Simulation summary

compound; system; theory; remark; energy to detach one atom as an isolated adatom [eV]
Cu cluster with 6 atoms on H-covered Si(111), at one H per top Si atom; lowest-energy isomer identified, without surface reaction; r2SCAN+rVV10; "this method missed its lab check; an atom lies within the surface; includes the cost of raising sunken adatoms to the surface; includes a change of depth between the clusters; a larger cell may hold a lower, longer shape; rests on an intact structure that is metastable against reacting with the surface"; 1.12